DFT (PBEsol) gives the point defect Pd_C in 4H-SiC (4H, C(h) site, q = +2) (remark: from a small supercell, whose images affect the defect strongly) a Pd–Si interatomic distance (3 closest Si neighbours) of 2.22 Å, a Pd–Si stretching force constant for the 3 nearest Si neighbors of 13.8 eV/Å², a 4th shortest Pd–Si interatomic distance of 2.24 Å and a Pd–Si stretching force constant for the 4th nearest Si atom of 12.9 eV/Å².